clinopyroxene CaZnGe2O6 [C2/c, No. 15] was studied in an optimally tuned hybrid (PBE-based, with a spin-orbit correction), where its calculated difference between the minimum direct gap and the fundamental gap with the optimally tuned hybrid functional equals 0.16 eV.